{"formula": "monoclinic AgCuGeSe₃", "sg": "Cm, No. 8", "case": "(010) face, film thickness 6.2 Å", "xc": "PBE", "conduction band minimum below the vacuum level [eV]": 4.5}
{"formula": "Cd₂SnO₄ (cadmium stannate)", "case": "(010)-oriented slab, approximately 10 Å thick, with Zn on the outermost Cd sites", "xc": "HSE06", "VBM depth below vacuum [eV]": 7.8}
{"formula": "monoclinic Sc₂Nb₂AuAg", "sg": "Cm, No. 8", "xc": "PBE", "cell parameter a [Å]": 13.04, "b-axis length [Å]": 3.026, "cell length c [Å]": 6.031, "ρ_calc [g/cc]": 8.326, "average nearest-neighbor distance [Å]": 2.965, "conventional unit-cell parameter β [degrees]": 103.4}
{"formula": "YSc2N3", "sg": "P-3m1", "xc": "PET-OMat-S (machine-learned potential)", "single-crystal elastic constant C44 [GPa]": 132.1, "VRH Poisson's ratio": 0.198, "speed of sound (longitudinal, polycrystalline) [km s⁻¹]": 8.541, "polycrystalline shear wave velocity [km s⁻¹]": 5.240, "θD from the mean sound velocity [K]": 740.5}
{"formula": "orthorhombic TiSiO₄ (titanium orthosilicate)", "sg": "Cmmm, No. 65", "case": "tantalum replacing titanium, sublattice concentration 1/4", "xc": "PBEsol", "calculated largest gap near EF [eV]": 1.115, "calculated energy of the lowest unoccupied state relative to the highest occupied state [eV]": 0.000}
{"formula": "Cs3KCl2I2", "sg": "I4/mmm", "xc": "PET-OMAD-S (machine-learned potential)", "volume [A^3/atom]": 47}
{"formula": "tetragonal In₂SbBi", "sg": "P4mm, No. 99", "xc": "MACE-MPA-0 (machine-learned potential)", "remark": "doubtful: it includes the strain energy of another functional's geometry", "ΔEf [eV atom⁻¹]": 0.0}
{"formula": "tetragonal ordered Sn₀.₅Ge₀.₅O₂", "sg": "I4₁md, No. 109", "case": "(110) face, film thickness 9.4 Å", "xc": "r2SCAN", "calculated band-gap energy [eV]": 2.0}
{"formula": "CdI2-type hafnium disulfide", "case": "two-dimensional crystal, 5 layers thick", "xc": "PBE0@PBE", "calculated smallest direct gap [eV]": 3.521}
{"formula": "orthorhombic ordered Sn₀.₅Si₀.₅O₂", "sg": "Cmmm, No. 65", "case": "(010) face, film thickness 9.7 Å", "xc": "HSE06@PBE", "VBM depth below vacuum [eV]": 8.3}
{"formula": "tetragonal PbSnO₂", "sg": "I4̄m2, No. 119", "case": "neutral oxygen monovacancy (site 3 of 4), 32-atom supercell, elemental reference states", "xc": "rVV10", "remark": "doubtful", "E_form [eV]": 3.9}
{"formula": "tetragonal Ba₂AlTaO₆ (barium aluminum tantalate)", "sg": "P4/mmm, No. 123", "case": "neutral barium monovacancy, 40-atom simulation cell", "xc": "r2SCAN", "largest atomic spin magnetic moment [μB]": 0.305}
{"formula": "monoclinic Hf₃ZrSe₅Te₃", "sg": "Pm, No. 6", "xc": "PBE+D3(BJ)", "cell parameter a [Å]": 6.543, "b-axis length [Å]": 3.780, "cell length c [Å]": 12.64}
{"formula": "trigonal MgMnMo₂N₄", "sg": "P3̄m1, No. 164", "xc": "PBEsol", "calculated band-gap energy [eV]": 0.0}
{"formula": "orthorhombic TaRhTe₄", "sg": "Pmn2₁, No. 31", "case": "two-dimensional crystal, 1 layer thick", "xc": "PBE+D3(BJ)", "remark": "doubtful", "mean density of states in a window of roughly ±0.2 eV centred on EF [states/eV per atom]": 0.154}
{"formula": "orthorhombic BiSbS₂I₂", "sg": "Pmn2₁, No. 31", "case": "two-dimensional crystal, 2 layers thick", "xc": "HSE06", "calculated smallest direct gap [eV]": 2.272}